An inhibitor layer of 3-hexyne (bound by hexyne → C6H9* + H*) on clean (001) surface of C54-type TiSi2 (in-plane cell area 1.57 nm²) was studied in rev-vdW-DF2//r²SCAN+rVV10 (remark: r2SCAN+rVV10 missed its lab check on layers' densities and losses; the slab has a lower form), where its reaction energy per added molecule from 0 to 0.6 per nm² equals -2.52 eV, its reaction energy per added molecule from 0.6 to 1.3 per nm² equals -2.24 eV, its reaction energy per added molecule from 1.3 to 1.9 per nm² equals -2.05 eV, its reaction energy per added molecule from 1.9 to 2.6 per nm² equals -2.20 eV and its reaction energy per added molecule from 2.6 to 3.2 per nm² equals -0.11 eV.